{"formula": "gas-phase oxidative addition of SiHCl3 to MoCl4 to form MoH(SiCl3)Cl4", "xc": "CCSD(T)//ωB97X-D3(BJ)", "remark": "the same calculation in ωB97M-V missed its lab check on transition metals' reaction enthalpies", "reaction enthalpy at 298 K [kJ/mol]": 122.1}
{"formula": "the gas-phase protolysis IrF6 + CH3SH → Ir(CH3S)F5 + HF", "xc": "PBE0-D3(BJ)//ωB97X-D3(BJ)", "remark": "the same calculation in ωB97M-V missed its lab check on transition metals' reaction enthalpies; spin-contaminated; a ground state's spin is unsure; strong spin-orbit coupling is left out", "reaction enthalpy at 298 K [kJ/mol]": -114.0}
{"formula": "the gas-phase protolysis B(CH3)3 + CH3OH → B(CH3)2(OCH3) + CH4", "xc": "r2SCAN-D4//ωB97X-D3(BJ)", "reaction enthalpy at 298 K [kJ/mol]": -145.1}
{"formula": "gas-phase protolysis Rh(EtCp)(cod) + HI → Rh(cod)I + EtCpH", "case": "EtCpH: 1-ethylcyclopentadiene, cod: 1,5-cyclooctadiene", "xc": "PW6B95-D3(BJ)//ωB97X-D3(BJ)", "remark": "the same calculation in ωB97M-V missed its lab check on transition metals' reaction enthalpies", "reaction enthalpy at 298 K [kJ/mol]": 51.1}
{"formula": "gas-phase abstraction Ir(cod)Cp + OH → Ir(cyclo[CH2CH2CHCHCH2CHCHCH])Cp + H2O", "case": "cod: 1,5-cyclooctadiene", "xc": "r2SCAN-D4//ωB97X-D3(BJ)", "remark": "the same calculation in ωB97M-V missed its lab check on transition metals' reaction enthalpies", "reaction enthalpy at 298 K [kJ/mol]": -117.9}
{"formula": "gas-phase abstraction from Al(C2H5)3 by atomic oxygen to form Al(C2H4)(C2H5)2 and OH", "xc": "r2SCAN-D4//ωB97X-D3(BJ)", "reaction enthalpy at 298 K [kJ/mol]": -95.0}
{"formula": "gas-phase reaction CH2CHNCCH2 → CH2CNH + C2H2", "xc": "rev-vdW-DF2//PBE0-D3(BJ)", "remark": "not checked against measurements", "reaction enthalpy at 298 K [kJ/mol]": 157.1}
{"formula": "gas-phase ligand exchange Ni(tmeda)Cl2 + SiH3N(CH3)2 → Ni(N(CH3)2)(tmeda)Cl + SiH3Cl", "case": "tmeda: tetramethylethylenediamine", "xc": "ωB97M-V//ωB97X-D3(BJ)", "remark": "not checked against measurements", "reaction enthalpy at 298 K [kJ/mol]": 109.7, "Gibbs energy of reaction at 100 °C and 1 bar [kJ/mol]": 115.3, "Gibbs energy of reaction at 200 °C and 1 bar [kJ/mol]": 117.1, "Gibbs energy of reaction at 300 °C and 1 bar [kJ/mol]": 118.9, "Gibbs energy of reaction at 400 °C and 1 bar [kJ/mol]": 120.8}
{"formula": "gas-phase oxidative addition RhCp + PH3 → RhH(PH2)Cp", "xc": "PBE0-D3(BJ)//ωB97X-D3(BJ)", "remark": "the same calculation in ωB97M-V missed its lab check on transition metals' reaction enthalpies", "reaction enthalpy at 298 K [kJ/mol]": -188.2}
{"formula": "the gas-phase abstraction Si(CH3)3(N(CH3)2) + O → Si(CH2)(CH3)2(N(CH3)2) + OH", "xc": "PBE0-D3(BJ)//ωB97X-D3(BJ)", "reaction enthalpy at 298 K [kJ/mol]": -12.7}
{"formula": "bimolecular gas-phase exchange NbBr5 + SiH2I2 → NbBr4I + SiH2BrI", "xc": "PBE0-D3(BJ)//ωB97X-D3(BJ)", "remark": "not checked against measurements", "reaction enthalpy at 298 K [kJ/mol]": -2.1}
{"formula": "gas-phase oxidative addition Ir(EtCp)(CO) + NH3 → IrH(EtCp)(NH2)(CO)", "xc": "r2SCAN-D4//ωB97X-D3(BJ)", "remark": "the same calculation in ωB97M-V missed its lab check on transition metals' reaction enthalpies; strong spin-orbit coupling is left out", "reaction enthalpy at 298 K [kJ/mol]": -142.9}
{"formula": "gas-phase ligand exchange Rh(Me-amd)(CO)2 + GeH4 → RhH(CO)2 + GeH3N(C(CH3)(NCH3))(CH3)", "case": "Me-amd: N,N'-dimethylacetamidinate", "xc": "ωB97M-V//ωB97X-D3(BJ)", "remark": "not checked against measurements", "reaction enthalpy at 298 K [kJ/mol]": 117.5, "Gibbs energy of reaction at 100 °C and 1 bar [kJ/mol]": 99.3, "Gibbs energy of reaction at 200 °C and 1 bar [kJ/mol]": 93.8, "Gibbs energy of reaction at 300 °C and 1 bar [kJ/mol]": 88.2, "Gibbs energy of reaction at 400 °C and 1 bar [kJ/mol]": 82.5}
{"formula": "the gas-phase protolysis BBr2I + HI → BBrI2 + HBr", "xc": "PBE0-D3(BJ)//ωB97X-D3(BJ)", "reaction enthalpy at 298 K [kJ/mol]": 13.4}
{"formula": "gas-phase silyl group transfer between TaI5 and Si2Cl6 producing Ta(SiCl3)I4 and SiCl3I", "xc": "r2SCAN-D4//ωB97X-D3(BJ)", "remark": "not checked against measurements; an atom bridges the metal and another atom in the product", "reaction enthalpy at 298 K [kJ/mol]": 38.9}
{"formula": "gas-phase reaction Mo(CO)5 + Si(OH)(OSiH3)3 → MoH(OSi(OSiH3)3)(CO)5", "case": "second reactant: a molecular model of a lone silanol; surface modeled: silica", "xc": "PBE0-D3(BJ)//ωB97X-D3(BJ)", "remark": "not checked against measurements; the path may end in a higher isomer of the product", "reaction enthalpy at 298 K [kJ/mol]": -7.0}
{"formula": "reaction of Hf(CH3O)4 with CH3CH2OH to form Hf(CH3CH2O)(CH3O)3 and CH3OH in the gas phase", "xc": "PBE0-D3(BJ)//ωB97X-D3(BJ)", "remark": "the same calculation in ωB97M-V missed its lab check on transition metals' reaction enthalpies", "reaction enthalpy at 298 K [kJ/mol]": -0.8}
{"formula": "reaction of WF6 with CH3SH to form W(CH3S)F5 and HF in the gas phase", "xc": "PW6B95-D3(BJ)//ωB97X-D3(BJ)", "remark": "the same calculation in ωB97M-V missed its lab check on transition metals' reaction enthalpies", "reaction enthalpy at 298 K [kJ/mol]": 56.1}
{"formula": "bimolecular gas-phase exchange ScH2Cl + AlH3 → ScH3 + AlH2Cl", "xc": "CCSD(T)//ωB97X-D3(BJ)", "remark": "not checked against measurements", "reaction enthalpy at 298 K [kJ/mol]": 71.9}
{"formula": "the gas-phase ligand exchange TaH(CH3)2Cl2 + SiH4 → TaH2(CH3)Cl2 + SiH3CH3", "xc": "PBE0-D3(BJ)//ωB97X-D3(BJ)", "remark": "not checked against measurements", "reaction enthalpy at 298 K [kJ/mol]": 8.1}
{"formula": "reaction of W(CH3)5(NH2) with NH3 to form W(CH3)4(NH2)2 and CH4 in the gas phase", "xc": "CCSD(T)//ωB97X-D3(BJ)", "remark": "the same calculation in ωB97M-V missed its lab check on transition metals' reaction enthalpies", "reaction enthalpy at 298 K [kJ/mol]": -102.0}
{"formula": "gas-phase oxidative addition of CH3CH2I to the rhodium complex Rh(hfac)(CO)2, yielding Rh(C2H5)(hfac)I(CO)2", "case": "hfac: hexafluoroacetylacetonate", "xc": "ωB97M-V//ωB97X-D3(BJ)", "remark": "this method missed its lab check on transition metals' reaction enthalpies", "reaction enthalpy at 298 K [kJ/mol]": -9.1, "Gibbs energy of reaction at 100 °C and 1 bar [kJ/mol]": 59.7, "Gibbs energy of reaction at 200 °C and 1 bar [kJ/mol]": 79.0, "Gibbs energy of reaction at 300 °C and 1 bar [kJ/mol]": 98.1, "Gibbs energy of reaction at 400 °C and 1 bar [kJ/mol]": 117.1}
{"formula": "bimolecular gas-phase exchange MoOCl3 + Zn(C2H5)2 → MoO(C2H5)Cl2 + Zn(C2H5)Cl", "xc": "PW6B95-D3(BJ)//ωB97X-D3(BJ)", "remark": "not checked against measurements", "reaction enthalpy at 298 K [kJ/mol]": -84.2}
{"formula": "bimolecular gas-phase exchange TaH2Cl3 + SiH4 → TaH3Cl2 + SiH3Cl", "xc": "r2SCAN-D4//ωB97X-D3(BJ)", "remark": "not checked against measurements", "reaction enthalpy at 298 K [kJ/mol]": 74.2}
{"formula": "gas-phase silyl group transfer between RuCl4 and Si2Cl6 producing Ru(SiCl3)Cl3 and SiCl4", "xc": "PBE0-D3(BJ)//ωB97X-D3(BJ)", "remark": "not checked against measurements; a ground state's spin is unsure", "reaction enthalpy at 298 K [kJ/mol]": -131.5}
{"formula": "protolysis reaction PtCl2(CO)2(g) + (CH3)2NNH2(g) → Pt(CH3N(CH3)NH)Cl(CO)2(g) + HCl(g)", "xc": "PBE0-D3(BJ)//ωB97X-D3(BJ)", "remark": "the same calculation in ωB97M-V missed its lab check on transition metals' reaction enthalpies", "reaction enthalpy at 298 K [kJ/mol]": 48.4}
{"formula": "reaction of GeCl4 with (CH3)3CNH2 to form GeCl3NHC(CH3)3 and HCl in the gas phase", "xc": "CCSD(T)//ωB97X-D3(BJ)", "reaction enthalpy at 298 K [kJ/mol]": 22.2}